Within HSE06@PBE, BaCaF4 (P4/mmm) is found to have a theoretical minimum vertical band gap of 8.544 eV.
Within PBEsol, orthorhombic LiLaVAs2 (Pmmm) (AFM, alternating (100) planes) is found to have a net spin moment of 0.0 μ_B/atom.
Within r2SCAN, GaAlN2 (P3m1) (-0.8% biaxial strain in the (0001) plane) is found to have an average electron effective mass of 0.28 m_0.
Within PET-OMat-S (machine-learned potential), MgTaHg6 (P-6m2) (remark: without LO-TO splitting) is found to have an ω_max(Γ) of 200 cm-1.
Within PBE+SOC, orthorhombic WMoN2 (Pmm2) ((010) plane strained biaxially by -0.5%) is found to have a DOS within ~0.2 eV of EF of 0.504 states/eV per atom and an average Fermi velocity of 5.529 10⁵ m/s.
trigonal YScInN3 (P3m1) ((11-20) plane strained biaxially by -0.8%) was studied in PBEsol, where its ε⊥ (normal to the (11-20) plane) equals 0.486 %.
Within MACE-MPA-0 (machine-learned potential), monoclinic Hf4CoCu (C2/m) (under uniaxial strain of -0.75% in the [010] direction) is found to have an E_strain of 0.480 meV per atom and a uniaxial stress (tension positive) of -1.124 GPa.
ilmenite-type zinc metastannate was studied in RPBE, where its average electron effective mass equals 0.20 m_0.
monoclinic Ti3VC2N2 (Cm) was studied in PW91, where its theoretical energy band gap equals 0.0 eV.
Within vdW-DF-cx, rhombohedral ScAlN2 (R-3m) (+2% biaxial (11-20) strain at constant perpendicular cell length) is found to have a hole conductivity effective mass (directional harmonic mean) of 0.486 m_0, an E_strain of 13.53 meV per atom and a mean in-plane stress σ∥ (positive = tensile) of 10.52 GPa.
Within GFN1-xTB (tight binding), a two-dimensional (2D) nanosheet of W2Mo2S7Se (+1% equibiaxial in-plane strain) is found to have a theoretical minimum vertical band gap of 1.605 eV.
rhombohedral NaCu3OS (R3m) was studied in MACE-MPA-0 (machine-learned potential), where its bulk modulus B0 equals 45 GPa.